Calculated properties

r2SCAN+rVV10 predicts that UPSe (P4/nmm, no. 129) has a bulk modulus of 91 GPa.
r2SCAN+U gives LiNiFe$_3$O$_6$ (C2, no. 5) a volume of 10.0 Å³/atom.
r2SCAN+rVV10 predicts that Zr2NiAs2 (P63/mmc) has a volume of 17.4 Å³/atom.
DFT (PBE) gives La$_2$CoVO$_6$ (P2$_1$/c, no. 14) a magnetic moment of 0.20 μB/atom.
r2SCAN meta-GGA gives ScTaAl$_4$ (F-43m, no. 216) a shear modulus of 104 GPa and a Young's modulus of 246 GPa.
r2SCAN+rVV10 predicts that TlBi$_2$InTe$_4$ (R-3m, no. 166) has a volume of 33.8 Å³/atom.
r2SCAN meta-GGA gives SrMnCoSi$_2$ (P4/mmm, no. 123) a magnetic moment of 0.09 μB/atom.
r2SCAN+rVV10 predicts that SbO$_2$F (Pnma, no. 62) has a shear modulus of 35.1 GPa and a Young's modulus of 88.1 GPa.
r2SCAN meta-GGA gives NaAl2F7 (Cmcm) a bulk modulus of 94 GPa.
r2SCAN+U fit to orders gives Tl$_2$NiMnCl$_6$ (P4/mmm, no. 123) a magnon bandwidth by the fit to orders of 104 meV, a Curie-Weiss temperature by the fit to orders of -255 K, a magnon speed by the fit to orders of 12.9 km/s and a mean-field Néel temperature by the fit to orders of 336 K.
r2SCAN+rVV10 gives Ga4SeS5 (P1) a calculated band gap of 1.96 eV.
r2SCAN+D4 gives YTeBr (Pmmn, no. 59) (remark: the crystal is unstable) an energy to give off solid Br of 2.15 eV per Br atom.
r2SCAN meta-GGA predicts that Os$_2$SbAsTe$_2$ (P2$_1$, no. 4) has a shear modulus of 93 GPa and a Young's modulus of 227 GPa.
r2SCAN meta-GGA gives ordered Na$_{1.5}$Li$_{0.5}$GeO$_3$ (P2$_1$, no. 4) a density of 3.37 g/cm³, an energy above competing phases of 16 meV/atom and a cohesive energy of 4.45 eV/atom.
r2SCAN meta-GGA gives Fe$_2$Mo$_3$N$_6$ (P6$_3$/mcm, no. 193) a volume of 10.2 Å³/atom.
r2SCAN meta-GGA gives hafnium mononitride (Pm-3m, no. 221) a density of 11.19 g/cm³, an energy above competing phases of 1071 meV/atom, a cohesive energy of 6.42 eV/atom and a states at Fermi level of 0.67 per eV per atom. When HfN (Fm-3m) is measured, the density is 14 g/cm³ (theoretical density). When HfN (NaCl type, Fm-3m) is measured, the cohesive energy is 7.99 eV per atom.
DFT (PBE) predicts that AgPb$_4$O$_4$Cl (P4/n, no. 85) has a magnetic moment of 0.00 μB/atom.
DFT (PBE) gives La6Ge3I5 (C2/m) a density of 5.34 g/cm³, an energy above competing phases of -13 meV/atom, a cohesive energy of 4.34 eV/atom and a states at Fermi level of 0.25 per eV per atom.
HSE06 hybrid DFT predicts that Sr2HgF6 (P-3m1) has a calculated band gap of 4.58 eV.
r2SCAN meta-GGA gives NiRhZnAl (F-43m, no. 216) a volume of 12.5 Å³/atom.
DFT (PBE) predicts that BaRhSF (P4/nmm, no. 129) (non-spin-polarized) has a volume of 20.2 Å³/atom.
DFT (PBE) gives Lu$_2$TiRe$_2$Si$_4$ (P2$_1$/c, no. 14) a volume of 16.2 Å³/atom.
r2SCAN+U+rVV10 predicts that WOBr$_2$ (Immm, no. 71) has a largest atomic moment of 0.88 μB, a magnetisation of 0.00 T, a size of the spin polarisation at Fermi level of 0.0 % and a lead of parallel spins over the best other order of -20 meV per magnetic atom.
r2SCAN+rVV10 gives MgVO$_3$ (P-1, no. 2) a magnetic moment of 0.00 μB/atom.
HSE06 hybrid DFT predicts that samarium ferrite (R3c, no. 161) (remark: 4f moments left out) has a largest atomic moment of 3.95 μB, a magnetisation of 0.00 T and a lead of parallel spins over the best other order of -211 meV per magnetic atom. In experiments on SmFeO3 (orthoferrite (perovskite), Pnma), the saturation magnetisation is 0.00842 T (298 K, weak net moment of canted antiferromagnet).
DFT (PBE) gives Rb3AgSn4 (Pmmn) a volume of 41.4 Å³/atom.
r2SCAN meta-GGA gives Cs$_2$MnGeCl$_6$ (Fm-3m, no. 225) a calculated least direct gap of 2.78 eV.
DFT (PBEsol) gives Co3ZnH (R3m) a formation energy of -0.02 eV/atom.
HSE06 hybrid DFT predicts that ordered CuIn$_{0.5}$Al$_{0.5}$Te$_2$ (I-4, no. 82) has a calculated band gap of 1.55 eV.
HSE06 hybrid DFT predicts that Au$_3$InSe$_4$ (Ibam, no. 72) has a calculated least direct gap of 1.45 eV.
DFT (PBE) gives Li3AlP2 (I-42d) (no spin) a density of 1.87 g/cm³ and a cohesive energy of 3.29 eV/atom. When Li3AlP2 (orthorhombic) is measured, the density is 1.9 g/cm³.
HSEsol predicts that Tl$_2$HfI$_6$ (Fm-3m, no. 225) has a magnetic moment of 0.00 μB/atom.